HSE predicts that Mn on the Zn site in AgZnAsO4 (#82) has a trap level E_t − E_v (1+/0) of 0.56 eV and a trap depth E_c − E_t (1+/0) of 2.25 eV. r²SCAN with HSE06 band edges gives Si on the Al site in Rb2NaAl6F21 (#5) (Wyckoff 4c, x = 0.19, y = 0.22, z = 0.31) (remark: By its imaginary polar vibration the perfect crystal would distort at 0 K, and these numbers are for the undistorted form) a trap level E_t − E_v (1+/1−) of 7.96 eV and a trap depth E_c − E_t (1+/1−) of 1.61 eV.